Simulation summary

PBEsol gives tetragonal CdCu2S4Ti (I-42m, no. 121) an average volume per atom of 19.5 A^3/atom.
PBE gives the (100) face of monoclinic AlNbO4 (t_film = 5.8 Å) (remark: doubtful: it includes the strain energy of another functional's geometry) a surface energy γ of 0.59 J m-2.
PET-OMat-S (machine-learned potential) predicts that monoclinic Nb5V2 (C2/m, no. 12) has a Voigt–Reuss–Hill shear modulus of 16.24 GPa and a Hill-averaged Young's modulus of 47.20 GPa.
r2SCAN gives the (111) surface of Al (Fm-3m) (9.3 Å film) a WF of 4.06 eV. Experiment gives it a work function of 4.3 eV (single crystal, (111) face).